[RPBE] a single O adatom on Cu(110) (remark: not checked against measurements): adatom adsorption energy, E_ads = E(slab+atom) − E(slab) − E(atom) = -4.258 eV